## CsCaBrCl2 (P4/mbm)
r²SCAN results
conduction-band effective mass: 0.73 m_0

## ZnSiSb2 (Pna21)
AM05 results
conduction-band effective mass: 0.14 m_0

## Rb2InGaH4 (Amm2)
GGA-PBEsol results
conduction-band effective mass: 0.12 m_0

## LiTiPtAl (F-43m)
MS-B86bl results
conduction-band effective mass: 0.76 m_0

## Pb2Zn2SeSTe2 (Pm)
N12 results
conduction-band effective mass: 0.20 m_0

## KNO3-III, biaxial ε_∥ = +0.5%, (10-10) plane
r2SCAN+D3(BJ) results
conduction-band effective mass: 2.89 m_0

## NaGaSbH (P3m1)
vdW-DF2 results
conduction-band effective mass: 0.03 m_0

## CsKSb2SSe3 (P1)
GGA-PBEsol results
conduction-band effective mass: 0.54 m_0

## BeO2 (Pa-3)
GGA-PBEsol results
conduction-band effective mass: 1.69 m_0

## Rb4SSe (R-3m)
DFT-LDA results
conduction-band effective mass: 0.31 m_0

## ScInAlN3 (P3m1)
TPSS results
conduction-band effective mass: 0.53 m_0

## Mg2CuInS4 (I-42m)
GGA-PBEsol results
conduction-band effective mass: 0.18 m_0

## AgZnAsS4 (I-4)
GGA-PBEsol results
conduction-band effective mass: 0.24 m_0

## InGa3P2Sb2 (C2)
GGA-PBEsol results
conduction-band effective mass: 0.04 m_0

## RbRhTe2 (R3m)
rev-vdW-DF2 results
conduction-band effective mass: 0.22 m_0

## MnSiO3 (Pmma)
r2SCAN+rVV10 results
remark: not the ground state
conduction-band effective mass: 0.55 m_0

## Ga4AlAs5 (I-4)
GGA-PBEsol results
conduction-band effective mass: 0.04 m_0

## RbAuS2 (P4/mbm)
WC results
conduction-band effective mass: 0.65 m_0

## Ga4PAs2Sb (P-4m2)
r2SCAN-L results
conduction-band effective mass: 0.05 m_0

## CaMg2S3 (P-3m1)
GGA-PBEsol results
conduction-band effective mass: 0.47 m_0

## Sn2Bi2STe4 (R3m)
rVV10 results
remark: doubtful
conduction-band effective mass: 0.36 m_0

## Ca3TaN3 (Cmcm)
r²SCAN results
conduction-band effective mass: 0.41 m_0

## Zn6SeTe5 (P3m1)
GLLB-SC results
conduction-band effective mass: 0.13 m_0

## Tc2As3P5 (P1)
HISS results
conduction-band effective mass: 0.48 m_0

## AlRhF6 (R-3)
HLE17 results
conduction-band effective mass: 5.18 m_0

## GeSn2S5Se (P3m1)
r2SCAN+D3(BJ) results
conduction-band effective mass: 0.43 m_0

## Sr2Ge (Fm-3m)
GGA-PBEsol results
remark: doubtful: the gap is so narrow that the bands may be inverted
conduction-band effective mass: 0.52 m_0

## KLa2F7 (Cmmm)
r²SCAN results
conduction-band effective mass: 0.73 m_0

## CaIn2PbCl6 (R3)
vdW-DF results
conduction-band effective mass: 1.28 m_0

## Li2AgAsS4 (I-42m)
r²SCAN results
conduction-band effective mass: 0.62 m_0

## Li5TlO4 (P2/m)
GGA-PBEsol results
conduction-band effective mass: 0.46 m_0

## AgAuAl2O4 (P-3m1), superlattice with a 2 + 2 repeat
SCAN+rVV10 results
conduction-band effective mass: 0.66 m_0